Simulation summary

Within ωB97M-V//ωB97X-D3(BJ), the gas-phase conversion of CrO2Cl2 to CrO2(CH3O)Cl via protonolysis by CH3OH with release of HCl (remark: this method missed its lab check on activation energies) is found to have an activation enthalpy at 298 K (from separated reactants, singlet path) of 58.3 kJ/mol.

Within r2SCAN-D4//ωB97X-D3(BJ), IrCl(CO)3 + Al(C2H5)3 → Ir(C2H5)(CO)3 + Al(C2H5)2Cl (gas-phase ligand exchange) (remark: not checked against measurements) is found to have an activation enthalpy at 298 K (from separated reactants, singlet path) of -50.6 kJ/mol.